Calculations on Ga4Al2N5P [P3m1] with LAK yield a mean density of states in a window of roughly ±0.4 eV centred on E_F of 0.027 states/eV per atom.

Calculations on the (111) facet of CuRu3 [Pm-3m] (4.3 Å film) with DFT (r2SCAN) (remark: doubtful: it includes the strain energy of another functional's geometry) yield a surface formation energy of 1.9 J/m^2.